Computed values

Calculations on the recoil ejection of H from the surface of hydrogen-terminated silicon (110) surface (one H per topmost atom) after uptake of 1.6 HCl per square nanometer (hydrogen at a depth of 1.12 Å from the slab's highest atom, attached through 1 H–Si bond, recoiling perpendicularly outward, 0 K, 1.25 nm² cell) with r2SCAN molecular dynamics (remark: this method missed its lab check on differences between elements' cohesive energies) yield a threshold recoil energy of 3.98 eV and a ratio of the threshold recoil energy to the frozen-atom removal energy of 1.08.